First-principles data

Calculations on ordered TiSi0.5Ge1.5 (C2) (+0.5% uniaxial strain along [001]) with r²SCAN yield a density of states within about 0.2 eV of the Fermi level of 0.339 states/eV per atom, an energy relative to the unstrained cell of 0.282 meV/atom and a uniaxial stress, positive in tension of 1.326 GPa.
With PBE+D3(BJ), we obtain for AuBiPF (P3m1) a density of states within about 0.2 eV of the Fermi level of 0.509 states/eV per atom and a mean Fermi velocity of 5.314 10⁵ m/s.
With LDA, we obtain for SnPbAs2 (P-6m2) (remark: doubtful) a density of states within about 0.2 eV of the Fermi level of 0.252 states/eV per atom.
With PBEsol, we obtain for TiHfN (Pmn21) (+1.2% biaxial strain in the (010) plane) a density of states within about 0.2 eV of the Fermi level of 0.476 states/eV per atom, an energy relative to the unstrained cell of 2.780 meV/atom and a mean in-plane stress, positive in tension of 2.885 GPa.
Calculations on ReNbS2Se2 (R3m) (+3% biaxial strain in the (0001) plane, other dimensions held) with PBE (remark: doubtful: the average over energy may be far from the value at the Fermi level itself, and can even change the other way) yield a density of states within about 0.2 eV of the Fermi level of 0.662 states/eV per atom.
With LDA, we obtain for InAgO (P4/mmm) a density of states within about 0.2 eV of the Fermi level of 0.272 states/eV per atom, a mean Fermi velocity of 5.289 10⁵ m/s, a shear modulus (Hill average) of 7.64 GPa, a Young's modulus (Hill average) of 22.33 GPa, an elastic constant C11 of 100.4 GPa and an elastic constant C12 of 89.51 GPa.
With r2SCAN+rVV10, we obtain for Hf2CTe2 (I4/mmm) (remark: doubtful) a density of states within about 0.2 eV of the Fermi level of 0.153 states/eV per atom.
Calculations on rock-salt TiN (Fm-3m) with LDA yield a density of states within about 0.2 eV of the Fermi level of 0.394 states/eV per atom and a mean Fermi velocity of 7.451 10⁵ m/s.
Calculations on Ta2TiC3 (Immm) (-1.5% biaxial strain in the (010) plane) with WC yield a density of states within about 0.2 eV of the Fermi level of 0.302 states/eV per atom.
Calculations on TaLaSr2As4 (C2/m) (+1% uniaxial strain along [010]) with r²SCAN yield a density of states within about 0.2 eV of the Fermi level of 0.153 states/eV per atom.
With MS2, we obtain for rock-salt VN (Fm-3m) a density of states within about 0.2 eV of the Fermi level of 0.782 states/eV per atom.
Calculations on PtIrMn3Mo3 (Pm) (+3% biaxial strain in the (001) plane) with LDA yield a density of states within about 0.2 eV of the Fermi level of 1.163 states/eV per atom, an energy relative to the unstrained cell of 35.29 meV/atom and a mean in-plane stress, positive in tension of 13.94 GPa.
Calculations on ReSTe (R3m) (+2% biaxial strain in the (0001) plane) with r2SCAN+D3(BJ) yield a density of states within about 0.2 eV of the Fermi level of 0.880 states/eV per atom, a mean Fermi velocity of 2.569 10⁵ m/s, an energy relative to the unstrained cell of 5.359 meV/atom and a mean in-plane stress, positive in tension of 1.685 GPa.
Calculations on SnAg2Au3 (C2/m) with AM05 yield a density of states within about 0.2 eV of the Fermi level of 0.230 states/eV per atom.
Calculations on NiCoB2 (Pmn21) (-1.5% uniaxial strain along [100], other dimensions held) with PBE yield a density of states within about 0.2 eV of the Fermi level of 0.449 states/eV per atom, an energy relative to the unstrained cell of 2.416 meV/atom and a uniaxial stress, positive in tension of -6.727 GPa.
Calculations on PbSn2Si (R3m) (on the lattice of Sn2GeSi) with PBE (remark: doubtful) yield a density of states within about 0.2 eV of the Fermi level of 0.090 states/eV per atom.